With scalar-relativistic LDA, we obtain for an isolated neutral He–Ge atom pair (lowest electronic state found, relative to the separate atoms) (remark: not checked against measurements) an energy relative to the separated atoms at R = 2.2 Å of -0.077 eV and an energy relative to the separated atoms at R = 2.4 Å of -0.086 eV.
Calculations on an isolated pair of neutral Li and V atoms (lowest electronic state found, relative to the separate atoms) with scalar-relativistic CCSD(T) (remark: not checked against measurements) yield an energy relative to the separated atoms at R = 0.3 Å of 694.5 eV, an energy relative to the separated atoms at R = 0.35 Å of 475.3 eV, an energy relative to the separated atoms at R = 0.4 Å of 335.9 eV, an energy relative to the separated atoms at R = 0.45 Å of 244.9 eV, an energy relative to the separated atoms at R = 0.5 Å of 183.8 eV and an energy relative to the separated atoms at R = 0.6 Å of 110.7 eV.
Calculations on an isolated pair of neutral S and Sc atoms (lowest electronic state found, relative to the separate atoms) with scalar-relativistic PBE0 (remark: not checked against measurements) yield an energy relative to the separated atoms at R = 1.6 Å of 1.508 eV, an energy relative to the separated atoms at R = 1.8 Å of -3.115 eV and an energy relative to the separated atoms at R = 2 Å of -4.783 eV.
Calculations on an isolated neutral Mg–Pd atom pair (lowest electronic state found, relative to the separate atoms) with scalar-relativistic CCSD(T) (remark: not checked against measurements; less sure, as one determinant describes the pair poorly) yield an energy relative to the separated atoms at R = 0.6 Å of 603.8 eV.
With scalar-relativistic CCSD(T), we obtain for an isolated pair of neutral N and I atoms (lowest electronic state found, relative to the separate atoms) (remark: not checked against measurements) an energy relative to the separated atoms at R = 0.7 Å of 268.1 eV, an energy relative to the separated atoms at R = 0.8 Å of 170.0 eV, an energy relative to the separated atoms at R = 0.9 Å of 110.9 eV, an energy relative to the separated atoms at R = 1 Å of 70.02 eV, an energy relative to the separated atoms at R = 1.1 Å of 42.72 eV and an energy relative to the separated atoms at R = 1.2 Å of 25.06 eV.
With scalar-relativistic MP2, we obtain for an isolated pair of neutral H and O atoms (lowest electronic state found, relative to the separate atoms) (remark: not checked against measurements) an energy relative to the separated atoms at R = 0.25 Å of 147.2 eV, an energy relative to the separated atoms at R = 0.3 Å of 96.30 eV, an energy relative to the separated atoms at R = 0.35 Å of 63.39 eV, an energy relative to the separated atoms at R = 0.4 Å of 41.52 eV, an energy relative to the separated atoms at R = 0.45 Å of 26.72 eV and an energy relative to the separated atoms at R = 0.5 Å of 16.57 eV.
With scalar-relativistic r2SCAN, we obtain for an isolated neutral As–Br atom pair (lowest electronic state found, relative to the separate atoms) (remark: not checked against measurements) an energy relative to the separated atoms at R = 2 Å of -2.005 eV and an energy relative to the separated atoms at R = 2.2 Å of -2.868 eV.
Calculations on an isolated pair of neutral Cl and Ar atoms (lowest electronic state found, relative to the separate atoms) with scalar-relativistic Hartree-Fock (remark: not checked against measurements) yield an energy relative to the separated atoms at R = 2.8 Å of 0.234 eV and an energy relative to the separated atoms at R = 3 Å of 0.118 eV.
Calculations on an isolated neutral Cl–Ta atom pair (lowest electronic state found, relative to the separate atoms) with scalar-relativistic MP2 (remark: not checked against measurements) yield an energy relative to the separated atoms at R = 0.4 Å of 3351.8 eV, an energy relative to the separated atoms at R = 0.45 Å of 2358.2 eV, an energy relative to the separated atoms at R = 0.5 Å of 1685.7 eV, an energy relative to the separated atoms at R = 0.6 Å of 919.3 eV, an energy relative to the separated atoms at R = 0.7 Å of 541.9 eV and an energy relative to the separated atoms at R = 0.8 Å of 331.2 eV.
Calculations on an isolated neutral Te–Tl atom pair (lowest electronic state found, relative to the separate atoms) with scalar-relativistic Hartree-Fock (remark: not checked against measurements) yield an energy relative to the separated atoms at R = 0.4 Å of 9019.3 eV, an energy relative to the separated atoms at R = 0.45 Å of 6333.5 eV, an energy relative to the separated atoms at R = 0.5 Å of 4608.9 eV, an energy relative to the separated atoms at R = 0.6 Å of 2606.3 eV, an energy relative to the separated atoms at R = 0.7 Å of 1522.6 eV and an energy relative to the separated atoms at R = 0.8 Å of 924.3 eV.
With scalar-relativistic MP2, we obtain for an isolated neutral Al–Sr atom pair (lowest electronic state found, relative to the separate atoms) (remark: not checked against measurements) an energy relative to the separated atoms at R = 1.2 Å of 53.28 eV, an energy relative to the separated atoms at R = 1.3 Å of 37.28 eV, an energy relative to the separated atoms at R = 1.4 Å of 26.20 eV, an energy relative to the separated atoms at R = 1.5 Å of 18.72 eV, an energy relative to the separated atoms at R = 1.6 Å of 13.66 eV and an energy relative to the separated atoms at R = 1.8 Å of 7.748 eV.
Calculations on an isolated neutral Li–Mg atom pair (lowest electronic state found, relative to the separate atoms) with scalar-relativistic r2SCAN (remark: not checked against measurements) yield an energy relative to the separated atoms at R = 1.2 Å of 8.722 eV, an energy relative to the separated atoms at R = 1.3 Å of 6.796 eV, an energy relative to the separated atoms at R = 1.4 Å of 5.364 eV, an energy relative to the separated atoms at R = 1.5 Å of 4.248 eV, an energy relative to the separated atoms at R = 1.6 Å of 3.354 eV and an energy relative to the separated atoms at R = 1.8 Å of 2.047 eV.